Calculations on delafossite PtCoO2 with r2SCAN+rVV10 yield an average DOS within approximately ±0.4 eV of the Fermi level of 0.148 states/eV per atom.
With HSE06 hybrid DFT, we obtain for a (100)-oriented surface of LaNiRhSn2 in No. 129 (film 6.6 angstroms in thickness) (remark: doubtful: it includes the strain energy of another functional's geometry) a surface energy per unit area of 1.3 J/m².
With r2SCAN meta-GGA, we obtain for Al7BSb8 in Imm2 a formation energy of 0.0 eV/atom.
Calculations on Pt2Pd3Zn2 in C2/m with MACE-MPA-0 (machine-learned potential) yield an isotropic shear modulus μ (Hill approximation) of 47.96 GPa, a Hill-averaged Young's modulus of 130.9 GPa, a Hill-averaged Poisson ratio of 0.365, a vL (polycrystal) of 4.124 km s⁻¹, a vt (polycrystal) of 1.901 km s⁻¹ and a θD from the mean sound velocity of 258.4 K.
Calculations on TiCu8 in I4/mmm with DFT (PBEsol) (remark: without LO-TO splitting) yield a highest optical phonon frequency at Γ of 270 cm^-1.
With vdW-DF, we obtain for a (110)-oriented surface of ScIrCoIn in No. 216 (film 4.4 angstroms in thickness) a work function Φ of 3.5 eV.
With SG4, we obtain for a neutral Sn interstitial in SnGe in P3m1 (36-atom cell) (remark: doubtful: the cell, or its vacuum, may be too small for this result) an average DOS within approximately ±0.4 eV of the Fermi level of 0.283 states/eV per atom.
With HSEsol, we obtain for a (010)-oriented surface of Ga2S2Te in No. 9 (film 13.9 angstroms in thickness) an EA of 4.3 eV.
With r2SCAN meta-GGA, we obtain for Ag4SbAs3Se4 in No. 6 a ρ of 5.698 g/cm³, an avg. NN distance rNN of 2.481 Å, a lattice parameter along the a axis of 6.207 Å, a b-axis lattice constant of 4.121 Å, a unit-cell edge length c of 12.46 Å and a β (conventional cell) of 90.10 deg.
With DFT (PBEsol), we obtain for a (111)-oriented film of TiRh3 (ca. 13 Å thick, outermost rhodium exchanged for cobalt) a calculated VBM–CBM gap of 0.0 eV.
With HSE06 hybrid DFT, we obtain for a neutral Zr vacancy (VZr) (next to 2 Ge and 2 P) in Zr4GeP2 in No. 11 (28-atom supercell, elemental reference states) (remark: doubtful: it includes the strain energy of another functional's geometry) a ΔEf of 3.5 eV.
With r2SCAN meta-GGA, we obtain for the (001) surface of SrV2O6 in C2/c (5.6 Å film) an IP of 8.4 eV.
Calculations on Os substituting for Co in Ca2CoNiN2 in Pmmm (1 in 4) with r2SCAN meta-GGA (remark: doubtful: the cells may be in different spin or electronic states, so their differences needn't come from the stated change) yield a lattice parameter along the a axis of 3.630 Å, a b-axis lattice constant of 3.524 Å, a unit-cell edge length c of 7.045 Å, a ⟨dNN⟩ (dopant site, 2-fold coordination) of 1.852 Å and a volumetric strain based on volume per atom of 3.429 %.
With r2SCAN+SOC, we obtain for Tl replacing In (TlIn) in Rh3In in No. 139 (sublattice concentration 1/8) an average DOS within approximately ±0.4 eV of the Fermi level of 0.974 states/eV per atom.
Calculations on Ge replacing Cu (GeCu) in eta-carbide-type Ti4Cu2O (sublattice concentration 1/8) with HSE06 hybrid DFT (remark: doubtful: it includes the strain energy of another functional's geometry) yield an energy of substitution of -0.9 eV.
Calculations on a 2D sheet of HPbOI with HSEsol yield an EA of 2.9 eV.
Calculations on a neutral Au vacancy (VAu) in Ni2AuInSb in No. 156 (45-atom supercell, elemental reference states) with OFR2 (remark: doubtful: it includes the strain energy of another functional's geometry) yield a ΔEf of 0.8 eV.
Calculations on Mg substituting for La in LaCuO3 in R-3c (1 in 8) with r2SCAN meta-GGA yield an energy of substitution of 5.3 eV.
Calculations on WTiSiGe3 in No. 5 with HSE06 hybrid DFT yield an average DOS within approximately ±0.4 eV of the Fermi level of 0.265 states/eV per atom.
Calculations on a (110)-oriented surface of Sr3Al2Ge4 in No. 12 (film 11.8 angstroms in thickness) with r2SCAN meta-GGA yield a surface energy per unit area of 0.8 J/m².
With DFT (PBEsol), we obtain for Zr replacing Hf (ZrHf) (site 2 of 4) in ordered Hf4.5Ti0.5In in No. 123 (sublattice concentration 1/18) an average DOS within approximately ±0.4 eV of the Fermi level of 1.061 states/eV per atom.
Calculations on RuCo6 in No. 148 with SevenNet-l3i5 (machine-learned potential) yield a formation energy of 0.1 eV/atom.
With r2SCAN+rVV10, we obtain for Sn substituting for Nb (site 2 of 2) in NbSe2 in P63/mmc (1 in 12) (remark: doubtful: it includes the strain energy of another functional's geometry) an energy of substitution of 3.6 eV.
With r2SCAN meta-GGA, we obtain for a (010)-oriented surface of Sc4FeTe in No. 15 (film 12.1 angstroms in thickness) a surface energy per unit area of 0.7 J/m².
With DFT-LDA, we obtain for a (001)-oriented surface of TiNbSi4 in No. 12 (film 14.3 angstroms in thickness) (remark: doubtful: it includes the strain energy of another functional's geometry) a surface energy per unit area of 1.9 J/m².
Calculations on a (110)-oriented surface of TiNb2C2 in No. 15 (film 17.8 angstroms in thickness) with r2SCAN meta-GGA yield an average DOS within approximately ±0.2 eV of the Fermi level of 0.520 states/eV per atom.
Calculations on Ti2TaMo2 in No. 166 with SCAN+rVV10 yield an atomic volume of 16 Å^3/atom.
Calculations on In replacing Au (InAu) in BaMgAu2Ga in No. 119 (sublattice concentration 1/10) with rMS-RPBEl yield an average DOS within approximately ±0.4 eV of the Fermi level of 0.530 states/eV per atom.
With r2SCAN+SOC, we obtain for the (0001) surface of Mg3YCu3 in P63/m (10.9 Å film) a work function Φ of 3.8 eV.
With HSE06 hybrid DFT, we obtain for Mg25Sn2Te27 in No. 160 (well-separated dopants) (remark: doubtful) a calculated widest gap in the density of states around EF of 1.852 eV and a calculated electronic gap between occupied and empty levels of 1.852 eV.
Calculations on CoSn4 in No. 142 with DFT (PBEsol) yield an average DOS within approximately ±0.4 eV of the Fermi level of 0.439 states/eV per atom.
Calculations on SrSn2Ge2 in No. 164 with HSE06 hybrid DFT (remark: doubtful: it includes the strain energy of another functional's geometry) yield a formation energy of -0.2 eV/atom.